Within r²SCAN, La$_2$Ni$_3$Ga$_2$ (P2$_1$/m) is found to have a D(E) averaged from about 0.4 eV below to about 0.4 eV above E$_F$ of 0.654 states/eV per atom.
Within r²SCAN, a neutral Mg-on-Al antisite in Mg2IrAl3 (R-3m) (24-atom cell) is found to have a D(E) averaged from about 0.4 eV below to about 0.4 eV above E$_F$ of 0.315 states/eV per atom.
Within r²SCAN, a substitutional Zn impurity at the Au site (10-fold site) in MgAu$_5$As (P4/mmm) (1 in 20) is found to have a D(E) averaged from about 0.4 eV below to about 0.4 eV above E$_F$ of 0.338 states/eV per atom.
Within r2SCAN+D3(BJ), a neutral S vacancy (site 4 of 7) in Ta$_3$MoS$_7$Se (R3m) (36-atom cell) is found to have a D(E) averaged from about 0.4 eV below to about 0.4 eV above E$_F$ of 0.427 states/eV per atom.